Calculated properties

[ωB97M-V//r2SCAN+rVV10] silanol-terminated SiO₂(101) in the α-cristobalite structure, α_OH = 4.9 OH/nm² (single silanols only), reaction O-SbCl2* + Se(SiMe3)2 → O-SbCl(Se(SiMe3))* + SiMe3Cl (ligand swap with a co-reactant; following O-H* + SbCl3 → O-SbCl2* + HCl; the grafted Sb is bonded to one O of the surface), A = 1.63 nm² per surface cell (remark: not checked against measurements): adsorption energy of the reactant before it reacts (negative values mean binding) = -1.07 eV, reaction energy ΔE, separated reactants → separated products = -0.68 eV, pre-desorption reaction energy, from separated reactants to adsorbed products = -0.87 eV, desorption energy of the gaseous product = 0.19 eV
[rev-vdW-DF2//r2SCAN+rVV10] Si(100)-2×1 with the dangling bond of every dimer atom saturated by one Cl, etch step (*Si)2(*SiCl)SiCl + ClF(g) → (*Si)2SiClF + *SiCl2 (ClF breaking the Si-Si dimer bond), simulation cell of 1.18 nm² (remark: not checked against measurements): ΔE_ads prior to reaction (< 0 when bound) = -0.22 eV, relative energy of the product at the best site found (separated reactants as zero) = -3.66 eV
[rev-vdW-DF2//r2SCAN+rVV10] Ge(100)-(2×1), with one SH and one H on each dimer, and every SH on the same side of the row, etch step (*Ge)2(*GeH)Ge(SH) + HBr(g) → (*Ge)2GeBr(SH) + *GeH2 (HBr breaking the Ge-Ge dimer bond), at a site where one Ge atom starts bonded to S at 2.26, Ge at 2.45, Ge at 2.46, Ge at 2.50 Å, 1.28 nm² cell (remark: not checked against measurements): ΔE_ads before reaction (negative if bound) = -0.34 eV, ΔE_rxn (separated reactants → product) = -0.02 eV, product energy relative to the isolated reactants, at the most favourable site found = -0.40 eV
[rev-vdW-DF2//r2SCAN+rVV10] a-Si₃N₄ surface at coverages of 4.3 nm⁻² for NH₂ and 4.3 nm⁻² for NH, etch step (*N)3SiF + HF(g) → (*N)2SiF2 + *NH (HF breaking the Si-N back bond), reacting Si: initial d(Si-F) = 1.61 Å, d(Si-N) = 1.74, 1.74, 1.75 Å, 1.75 Å bond broken, 1.16 nm² supercell (remark: not checked against measurements; a proton is already shared or passed in the adsorbed state; one patch of a glass that a learned potential made; one site of one small amorphous model; the surface is metastable, as it has a lower form): ΔE_ads prior to reaction (< 0 when bound) = -0.86 eV